compound & symmetry & system & functional & remark & result \\
\hline
Pb$_{5}$CoGd & P4/mmm & under biaxial strain of +2% in the (001) plane, other dimensions fixed & HISS & - & magnetization M 1.29 μB/atom \\
Al$_{3}$Cu$_{2}$CoNbScLi & Pm & - & PET-OMat-S (machine-learned potential) & - & min. optical phonon freq. at Γ (imag. as negative) 122.4 cm-1 \\
GeH$_{3}$BrClF & Pnma & - & HSE06+D3(BJ) & doubtful & electron effective mass m* 2.17 m0 \\
InLuO$_{3}$ & R3c & - & TASK & - & electron effective mass m* 0.38 m0 \\